DFT results

With PBEsol, we obtain for a (11-20)-oriented surface of KCrS2 (potassium chromium disulfide) (R-3m) (t_film = 3.6 Å) a work function Φ of 3.27 eV.
Calculations on FeCoNi (P3m1) with PET-OMat-S (machine-learned potential) yield a lowest q = 0 optical phonon frequency ν_opt (minus sign if imaginary) of 100.0 cm⁻¹.
With PBE, we obtain for a neutral vacancy on the Si sublattice (V_Si) (site 2 of 3) in Sn2Si3C2Ge3 (P1) (supercell of 30 atoms) a density of states N(E) averaged over approximately EF ± 0.4 eV of 0.239 states/eV per atom.
Calculations on the (11-20) HgSnNP surface (P3m1) (t_film = 3.9 Å) with PBEsol (remark: doubtful: it includes the strain energy of another functional's geometry) yield a surface energy of 0.54 J m-2.
Calculations on a neutral S vacancy in Pb2SSe (P4/mmm) (32-atom cell, from the pure elements) with PBEsol yield a defect formation energy of 2.11 eV.
With PBEsol, we obtain for SrAg4SbBi (R3m) an a of 4.719 Å and a c-axis lattice parameter of 25.07 Å.
With r2SCAN, we obtain for In4AlPAs4 (Imm2) an enthalpy of formation of -0.43 eV atom⁻¹.
Calculations on Cl replacing Se (Cl_Se) (site 1 of 3) in ordered Sb2Se1.5Te1.5 (Pm) (16.7% Cl doping) with PBE+D3 yield a computed energy separation between the highest filled and lowest empty states of 0.000 eV.